First-principles data

| Formula | System | Method | Remark | Infrared band strength per cell for out-of-plane polarisation [km/mol] |
|---|---|---|---|---|
| α-cristobalite SiO2(101) with a single-silanol density of 4.9 nm⁻² | band of the Si-O stretch of OH bonded to Si (mixed with the bend of OH bonded to Si; motion of the slab's own bonds; 6 modes per cell) at the reacting site before the step O-H* + SiMe3(NMe2) → O-SiMe3* + HNMe2, 1.6 nm² cell | HSE06-D3(BJ) | not checked against measurements | 500 |